Simulation summary

formula  symmetry  system  method  remark  result
orthorhombic Ta-Nb compound Ta₂Nb₃  Fmmm, no. 69  -  HSE06  -  formation enthalpy 0.0 eV atom⁻¹
monoclinic Hg₅S₄Se  Cm, no. 8  -  HSE06  -  volume 27 Å³/atom
trigonal calcium magnesium antimonide CaMg₂Sb₂  P3̄m1, no. 164  -  GLLB-SC  -  calculated bandgap energy 1.7 eV
triclinic Sn₂S₃Se  P1̄, no. 2  -  rVV10  -  volume 25 Å³/atom
PdCoO₂ delafossite  -  (101̄0)-plane biaxial strain: +0.8%  HSE06  -  near-Fermi-level density of states (DOS, window half-width ≈ 0.2 eV) 0.079 states/eV per atom; strain-induced change in total energy 2.207 meV/atom; average in-plane stress (tensile positive) 4.310 GPa
trigonal ZrPtSe₂Te₂  P3m1, no. 156  -  rVV10  without LO-TO splitting  highest-frequency Γ mode without LO–TO splitting 223 cm^-1
monoclinic Cd₄Hg₂Se₄TeS  Cm, no. 8  -  HSE06  doubtful: it includes the strain energy of another functional's geometry  energy relative to the composition-weighted average of Cd₂HgSe₂Te and Cd₂HgSe₂S in their Cm forms 4.497 meV/atom
tetragonal GaAlPN  P4̄m2, no. 115  -  mBEEF  -  formation enthalpy -0.6 eV atom⁻¹
monoclinic CaN₂Cl₂  C2/m, no. 12  (001)-plane biaxial strain: +0.8%  rVV10  -  strain-induced change in total energy 0.334 meV/atom; average in-plane stress (tensile positive) 0.268 GPa
MgZrAuAg  F-43m  -  r2SCAN  -  volume 19 Å³/atom
monoclinic Ag₃PS₂Te₂  C2, no. 5  -  HSE06  -  calculated direct gap Eg,dir 1.625 eV
orthorhombic Ta-Ir compound TaIr  Cmmm, no. 65  constrained to the VIr lattice  MACE-MPA-0 (machine-learned potential)  without LO-TO splitting  highest-frequency Γ mode without LO–TO splitting 259 cm^-1